Calculated properties

SbScTe (No. 139) by r2SCAN+rVV10 -> PDOS(E_F) of scandium 3d orbitals per eV per atom of Sc 0.083, PDOS(E_F) of antimony 5s orbitals per eV per atom of Sb 0.016, PDOS(E_F) of antimony 5p orbitals per eV per atom of Sb 0.13, PDOS(E_F) of tellurium 5s orbitals per eV per atom of Te 0.001, PDOS(E_F) of tellurium 5p orbitals per eV per atom of Te 0.089
P5Pd12 (No. 87) by r2SCAN -> PDOS(E_F) of palladium 4d orbitals per eV per atom of Pd 0.33, PDOS(E_F) of phosphorus 3p orbitals per eV per atom of P 0.49
AuPd2Y5 (No. 140) by r2SCAN -> PDOS(E_F) of yttrium 4d orbitals per eV per atom of Y 1.05, PDOS(E_F) of palladium 4d orbitals per eV per atom of Pd 0.13, PDOS(E_F) of gold 5d orbitals per eV per atom of Au 0.094
AsCr2Pd8 (No. 71) by r2SCAN -> PDOS(E_F) of chromium 3d orbitals per eV per atom of Cr 1.37, PDOS(E_F) of palladium 4d orbitals per eV per atom of Pd 0.36, PDOS(E_F) of arsenic 4s orbitals per eV per atom of As 0.075, PDOS(E_F) of arsenic 4p orbitals per eV per atom of As 0.26
CoV5 (No. 65) by r2SCAN -> PDOS(E_F) of vanadium 3d orbitals per eV per atom of V 0.85, PDOS(E_F) of cobalt 3d orbitals per eV per atom of Co 0.39
Sr2IrAu3Ga4 (P-4m2) by r2SCAN -> PDOS(E_F) of strontium 4d orbitals per eV per atom of Sr 0.43, PDOS(E_F) of iridium 5d orbitals per eV per atom of Ir 0.83, PDOS(E_F) of gold 5d orbitals per eV per atom of Au 0.12, PDOS(E_F) of gallium 4s orbitals per eV per atom of Ga 0.042, PDOS(E_F) of gallium 4p orbitals per eV per atom of Ga 0.47
HfMn6Sn6 (P6/mmm) by r2SCAN -> PDOS(E_F) of hafnium 5d orbitals per eV per atom of Hf 0.70, PDOS(E_F) of manganese 3d orbitals per eV per atom of Mn 1.11, PDOS(E_F) of tin 5s orbitals per eV per atom of Sn 0.048, PDOS(E_F) of tin 5p orbitals per eV per atom of Sn 0.26
BiMnIn2Se6 (C2/c) by r2SCAN+rVV10 -> PDOS(E_F) of bismuth 6s orbitals per eV per atom of Bi 0.013, PDOS(E_F) of bismuth 6p orbitals per eV per atom of Bi 0.011, PDOS(E_F) of manganese 3d orbitals per eV per atom of Mn 0.23, PDOS(E_F) of indium 5s orbitals per eV per atom of In 0.007, PDOS(E_F) of indium 5p orbitals per eV per atom of In 0.015, PDOS(E_F) of selenium 4p orbitals per eV per atom of Se 0.15
IrSc3 (No. 63) by r2SCAN -> PDOS(E_F) of scandium 3d orbitals per eV per atom of Sc 0.94, PDOS(E_F) of iridium 5d orbitals per eV per atom of Ir 0.20
ScMgNb (P4/nmm) by r2SCAN -> PDOS(E_F) of scandium 3d orbitals per eV per atom of Sc 0.77, PDOS(E_F) of niobium 4d orbitals per eV per atom of Nb 0.88
Rb2USb3O12 (R-3m) by r2SCAN -> PDOS(E_F) of uranium 6d orbitals per eV per atom of U 0.012, PDOS(E_F) of uranium 5f orbitals per eV per atom of U 0.16, PDOS(E_F) of antimony 5s orbitals per eV per atom of Sb 0.004, PDOS(E_F) of antimony 5p orbitals per eV per atom of Sb 0.010, PDOS(E_F) of oxygen 2p orbitals per eV per atom of O 0.51
HfNiTe (No. 63) by r2SCAN+rVV10 -> PDOS(E_F) of nickel 3d orbitals per eV per atom of Ni 0.32, PDOS(E_F) of hafnium 5d orbitals per eV per atom of Hf 0.71, PDOS(E_F) of tellurium 5s orbitals per eV per atom of Te 0.012, PDOS(E_F) of tellurium 5p orbitals per eV per atom of Te 0.34
InMo6Te6 (No. 12) by r2SCAN+rVV10 -> PDOS(E_F) of indium 5s orbitals per eV per atom of In 0.49, PDOS(E_F) of indium 5p orbitals per eV per atom of In 0.041, PDOS(E_F) of molybdenum 4d orbitals per eV per atom of Mo 0.40, PDOS(E_F) of tellurium 5s orbitals per eV per atom of Te 0.011, PDOS(E_F) of tellurium 5p orbitals per eV per atom of Te 0.31
Sr2Pd3Ga (P63/mmc) by r2SCAN -> PDOS(E_F) of strontium 4d orbitals per eV per atom of Sr 0.47, PDOS(E_F) of palladium 4d orbitals per eV per atom of Pd 0.19, PDOS(E_F) of gallium 4s orbitals per eV per atom of Ga 0.062, PDOS(E_F) of gallium 4p orbitals per eV per atom of Ga 0.86
YbSe4Br6 (P-1) by r2SCAN+rVV10 -> PDOS(E_F) of ytterbium 5d orbitals per eV per atom of Yb 0.039, PDOS(E_F) of ytterbium 4f orbitals per eV per atom of Yb 3.18, PDOS(E_F) of selenium 4p orbitals per eV per atom of Se 0.22, PDOS(E_F) of bromine 4p orbitals per eV per atom of Br 0.20
Nb4C2SbP (P-6m2) by r2SCAN -> PDOS(E_F) of niobium 4d orbitals per eV per atom of Nb 0.75, PDOS(E_F) of carbon 2p orbitals per eV per atom of C 0.087, PDOS(E_F) of antimony 5s orbitals per eV per atom of Sb 0.023, PDOS(E_F) of antimony 5p orbitals per eV per atom of Sb 0.24, PDOS(E_F) of phosphorus 3p orbitals per eV per atom of P 0.089
Cu3Sn (No. 63) by r2SCAN -> PDOS(E_F) of copper 3d orbitals per eV per atom of Cu 0.077, PDOS(E_F) of tin 5s orbitals per eV per atom of Sn 0.056, PDOS(E_F) of tin 5p orbitals per eV per atom of Sn 0.39
Ge4La2PdPt3 (No. 115) by r2SCAN -> PDOS(E_F) of lanthanum 5d orbitals per eV per atom of La 0.68, PDOS(E_F) of lanthanum 4f orbitals per eV per atom of La 0.097, PDOS(E_F) of palladium 4d orbitals per eV per atom of Pd 0.36, PDOS(E_F) of platinum 5d orbitals per eV per atom of Pt 0.33, PDOS(E_F) of germanium 4s orbitals per eV per atom of Ge 0.065, PDOS(E_F) of germanium 4p orbitals per eV per atom of Ge 0.40
alpha-Si3Ta5 (No. 140) by r2SCAN -> PDOS(E_F) of tantalum 5d orbitals per eV per atom of Ta 0.46, PDOS(E_F) of silicon 3p orbitals per eV per atom of Si 0.070
InRu5Si2Zr2 (No. 127) by r2SCAN -> PDOS(E_F) of zirconium 4d orbitals per eV per atom of Zr 0.28, PDOS(E_F) of ruthenium 4d orbitals per eV per atom of Ru 0.48, PDOS(E_F) of indium 5s orbitals per eV per atom of In 0.013, PDOS(E_F) of indium 5p orbitals per eV per atom of In 0.11, PDOS(E_F) of silicon 3p orbitals per eV per atom of Si 0.11
AlInNi2Pd2Ti2 (No. 115) by r2SCAN -> PDOS(E_F) of titanium 3d orbitals per eV per atom of Ti 1.41, PDOS(E_F) of nickel 3d orbitals per eV per atom of Ni 0.81, PDOS(E_F) of palladium 4d orbitals per eV per atom of Pd 0.33, PDOS(E_F) of indium 5s orbitals per eV per atom of In 0.022, PDOS(E_F) of indium 5p orbitals per eV per atom of In 0.35, PDOS(E_F) of aluminum 3p orbitals per eV per atom of Al 0.40
Nb12Pd3Ta (No. 47) by r2SCAN -> PDOS(E_F) of tantalum 5d orbitals per eV per atom of Ta 0.85, PDOS(E_F) of niobium 4d orbitals per eV per atom of Nb 1.09, PDOS(E_F) of palladium 4d orbitals per eV per atom of Pd 0.44
GaSi2Ti8 (No. 12) by r2SCAN -> PDOS(E_F) of titanium 3d orbitals per eV per atom of Ti 0.73, PDOS(E_F) of gallium 4s orbitals per eV per atom of Ga 0.007, PDOS(E_F) of gallium 4p orbitals per eV per atom of Ga 0.12, PDOS(E_F) of silicon 3p orbitals per eV per atom of Si 0.094
GeMn3N (No. 140) by r2SCAN -> PDOS(E_F) of manganese 3d orbitals per eV per atom of Mn 0.50, PDOS(E_F) of germanium 4s orbitals per eV per atom of Ge 0.017, PDOS(E_F) of germanium 4p orbitals per eV per atom of Ge 0.20, PDOS(E_F) of nitrogen 2p orbitals per eV per atom of N 0.096